DFT results

Calculations on V2Si4O11 (space group P-1) with r2SCAN+U (remark: the magnetic order is undecided) yield a largest atomic moment of 1.46 μB, a magnetisation of 0.00 T and a lead of parallel spins over the best other order of 0.0 meV per magnetic atom.

With r2SCAN+rVV10, we obtain for orthorhombic La2Te (space group Pnma) a largest atomic moment of 0.22 μB, a magnetisation of 0.00 T, a size of the spin polarisation at Fermi level of 0.00 % and a lead of parallel spins over the best other order of -9 meV per magnetic atom.

Calculations on orthorhombic NdFeO3 (space group Pnma) with r2SCAN+U (remark: 4f moments left out) yield a largest atomic moment of 3.93 μB, a magnetisation of 0.00 T and a lead of parallel spins over the best other order of -228 meV per magnetic atom. Experimentally, it has an ordered moment of 4.57 μB (for Fe, 43 K) and a saturation magnetisation of 0.0062 T (orthorhombically distorted perovskite).

Calculations on Ca3V2Si3O12 (space group Ia-3d) with r2SCAN+U (remark: the magnetic order is undecided) yield a largest atomic moment of 1.56 μB, a magnetisation of 0.21 T and a lead of parallel spins over the best other order of 0.0 meV per magnetic atom.

With r2SCAN+U, we obtain for cubic In3CrO6 (space group Ia-3) a largest atomic moment of 2.51 μB, a magnetisation of 0.00 T and a lead of parallel spins over the best other order of -2 meV per magnetic atom.

With DFT (r2SCAN), we obtain for orthorhombic PrThCo4 (space group Pmmm) (remark: 4f moments left out) a largest atomic moment of 1.73 μB, a magnetisation of 0.00 T, a size of the spin polarisation at Fermi level of 0.00 % and a lead of parallel spins over the best other order of -34 meV per magnetic atom.

Calculations on hexagonal Co2Ge (space group P63/mmc) with r2SCAN+rVV10 yield a largest atomic moment of 1.55 μB, a magnetisation of 0.00 T, a size of the spin polarisation at Fermi level of 0.00 % and a lead of parallel spins over the best other order of -39 meV per magnetic atom.

With DFT (r2SCAN), we obtain for monoclinic Sr2GdRuO6 (space group P21/c) a largest atomic moment of 6.82 μB, a magnetisation of 0.00 T and a lead of parallel spins over the best other order of -36 meV per magnetic atom.

Calculations on monoclinic MnVSbO6 (space group P21/c) with r2SCAN+U yield a largest atomic moment of 4.05 μB, a magnetisation of 0.58 T and a lead of parallel spins over the best other order of 2 meV per magnetic atom.

Calculations on La2Y3Ge4 (space group P21/c) with r2SCAN+rVV10 (remark: the magnetic order is undecided) yield a largest atomic moment of 0.05 μB, a magnetisation of 0.02 T and a size of the spin polarisation at Fermi level of 25 %.

With DFT (r2SCAN), we obtain for AcMn2O6 (space group P-31m) a largest atomic moment of 2.26 μB, a magnetisation of 0.51 T, a size of the spin polarisation at Fermi level of 100 % and a lead of parallel spins over the best other order of 18 meV per magnetic atom.

Calculations on triclinic LaNiO2(O2) (space group P-1) with r2SCAN+U yield a largest atomic moment of 0.92 μB, a magnetisation of 0.00 T and a lead of parallel spins over the best other order of -5 meV per magnetic atom.

With DFT (r2SCAN), we obtain for tetragonal Fe2Ni9Sb (space group P4/mmm) (remark: the magnetic order is undecided) a largest atomic moment of 3.23 μB, a magnetisation of 0.00 T, a size of the spin polarisation at Fermi level of 0.00 % and a lead of parallel spins over the best other order of -2 meV per magnetic atom.

With r2SCAN+U, we obtain for V3O7 (space group C2/c) (remark: the magnetic order is undecided) a largest atomic moment of 0.71 μB, a magnetisation of 0.10 T and a lead of parallel spins over the best other order of 0.0 meV per magnetic atom.

With r2SCAN+U, we obtain for W3O8 (space group Pbam) a largest atomic moment of 0.60 μB, a magnetisation of 0.00 T, a size of the spin polarisation at Fermi level of 0.00 % and a lead of parallel spins over the best other order of -52 meV per magnetic atom.

With DFT (r2SCAN), we obtain for hexagonal V3GeC2 (space group P63/mmc) a largest atomic moment of 0.40 μB, a magnetisation of 0.00 T, a size of the spin polarisation at Fermi level of 0.00 % and a lead of parallel spins over the best other order of -5 meV per magnetic atom.